Simulation summary

formula	space group	functional	remark	formation energy [eV/atom]
TaMnNi2	P4/mmm	RPA@PBEsol	doubtful: it includes the strain energy of another functional's geometry	-0.19
Hf3GeN2	P63/mmc	PBEsol	-	-1.51
CuGa2SiO6	P-6m2	PBEsol	doubtful: it includes the strain energy of another functional's geometry	-1.62
V2SSe3	Pmm2	r2SCAN+D3(BJ)	-	-0.90
InGa2Al2P5	C222	PBEsol	doubtful: it relaxed to a cell whose proportions differ from the given one's by over 8%	-0.42
K2WF6	P-62m	mBEEF	doubtful: it includes the strain energy of another functional's geometry	-2.37
Zr4N5	I4/m	MS0	doubtful: it includes the strain energy of another functional's geometry	-1.67
Y4Cu2ZnGa	R-3m	SOGGA	-	-0.33
C8H9NSe	P-1	SevenNet-0 (machine-learned potential)	doubtful: it includes the strain energy of another functional's geometry	-0.11
V2TaGe6	C222	r2SCAN+SOC	doubtful: it includes the strain energy of another functional's geometry	-0.14
Mn4GaPb3	R3	PBEsol	-	0.45
Sc2NbB6	P6/mmm	LDA	doubtful: it includes the strain energy of another functional's geometry	-0.97